Computed values

cubic ordered ZnTe$_{0.75}$Se$_{0.25}$ in P$\bar{4}$3m, no. 215
functional: PET-OMat-S+D3(BJ) (machine-learned potential)
minimum optical phonon frequency ω$_{min}$ at the Γ point (imaginary modes negative): 44.17 cm-1

monoclinic LiCu$_{7}$O$_{4}$ in C2/m, no. 12
functional: MACE-MPA-0 (machine-learned potential)
compression modulus: 102 GPa

WCuAl4 in Cmme
functional: EAM (force field)
remark: doubtful: it relaxed to a cell whose proportions differ from the given one's by over 8%
minimum optical phonon frequency ω$_{min}$ at the Γ point (imaginary modes negative): 10.68 cm-1

hexagonal CrWN$_{2}$ in P$\bar{6}$m2, no. 187
functional: DFT-PBE
remark: not the ground state
cell volume per atom: 9.5 Å^3/atom

D019 Ti$_{3}$Ga in P6$_{3}$/mmc, no. 194, +1.5% strain along [11$\bar{2}$0], no Poisson relaxation
functional: rev-vdW-DF2
E$_{strained}$ − E$_{unstrained}$: 1.774 meV atom⁻¹
uniaxial normal stress (compression negative): 2.508 GPa

trigonal ordered In$_{0.25}$Ga$_{0.75}$Se$_{0.75}$S$_{0.25}$ in P3m1, no. 156
functional: PET-OMat-S+D3(BJ) (machine-learned potential)
C$_{44}$: 10.95 GPa

trigonal AsAlN$_{2}$ in P3m1, no. 156
functional: PET-OMat-S (machine-learned potential)
cell volume per atom: 14.7 Å^3/atom

inverse spinel Co2SnO4 in Imma
functional: DFT-r2SCAN
net spin moment: 0.00 μB per atom

rhombohedral InGaO$_{3}$ in R32, no. 155
functional: SevenNet-l3i5 (machine-learned potential)
formation energy per atom: -1.65 eV per atom

rhombohedral CsKH$_{6}$SnO$_{6}$ in R3, no. 146, biaxially strained by +1% in the (0001) plane
functional: DFT-PBE
m$_{e}$*: 0.44 m_e

half-Heusler ScNiBi in F-43m
functional: PET-OMat-S (machine-learned potential)
cell volume per atom: 20.3 Å^3/atom

monoclinic Cd$_{5}$HgSe$_{3}$Te$_{3}$ in Cm, no. 8, uniaxial strain ε = +1% along [100]
functional: DFT (LDA)
cell volume per atom: 30.7 Å^3/atom

orthorhombic SnSi$_{2}$O$_{6}$ in C222, no. 21
functional: DFT-PBEsol
remark: doubtful
m$_{h}$* (harmonic average over directions): 2.032 m_e

tetragonal ordered CaCd$_{3}$Si$_{0.5}$Ge$_{0.5}$ in P4mm, no. 99, uniaxial strain ε = -2.4% along [001]
functional: DFT-PBEsol
remark: doubtful
E$_{strained}$ − E$_{unstrained}$: 2.841 meV atom⁻¹

tetragonal ThSbS in P4/nmm, no. 129
functional: SevenNet-0 (machine-learned potential)
VRH shear modulus G: 27.56 GPa
E$_{Hill}$: 74.80 GPa
C$_{11}$: 125.9 GPa
C$_{12}$: 97.90 GPa
C$_{13}$: 51.67 GPa
C$_{33}$: 135.1 GPa

orthorhombic PdS$_{2}$ in Pbca, no. 61
functional: MACE-MPA-0 (machine-learned potential)
remark: doubtful: it includes the strain energy of another functional's geometry
formation energy per atom: -0.23 eV per atom
experiment: formation enthalpy = -19 kcal/mol, or -0.275 eV/atom